With r²SCAN+rVV10, we obtain for amorphous Ca40Al37Si23 oxide (remark: a learned potential made the glass; this method failed its lab check; its conductivities tend to be low) an Allen–Feldman thermal conductivity κAF at T = 600 K of 1.09 W m-1 K-1.